Calculated properties

formula; space group; case; functional; result
Ni6SbSe2; I4mm; -; LDA; "nearest-neighbor distance averaged over all atoms 2.365 Å; unit-cell parameter a 3.627 Å; c 18.11 Å; average distance from the Se site to the atoms in its nearest-neighbour shell 2.398 Å"
Zn2Na2O3; P21/c, No. 14; -2.4% biaxial strain in the (100) plane; PBEsol+D3(BJ); calculated energy gap 1.13 eV
OsPb; P213; -; LDA; heat of formation 1.04 eV per atom
Ni9PtFeMn; P4mm, No. 99; +2% biaxial strain in the (110) plane; r2SCAN; magnetic moment 1.15 Bohr magnetons per atom